A dilute Mg impurity in orthorhombic Ag3Sn was studied in r2SCAN (remark: it replaces Sn; with a chemical potential of 0.0 eV for the replaced atom), where its solution energy relative to the elemental solute equals -0.50 eV. The fluorine-magnesium pair (FO–MgHf) in ordered Hf0.5Zr0.5O2 (space group Pc) (an ordered alloy) was studied in r2SCAN, where its metastable (0/-1) thermodynamic transition level above the valence band edge equals 0.11 eV. A (001) slab of Sc4C2As (space group Cmcm) (outermost layer ScAs, subsurface Sc and, on the other side, outermost layer Sc, subsurface C) was studied in r2SCAN, where its avg. surface energy γs equals 1.45 J/m² and its average isotropic surface stress (positive = tensile) equals 0.8 N/m. Within r2SCAN, a (010) slab of wurtzite-derived CdGeN2 (outermost layer N, subsurface CdGe) is found to have an outward displacement of the outermost N atoms relative to the slab centre of 0.05 Å.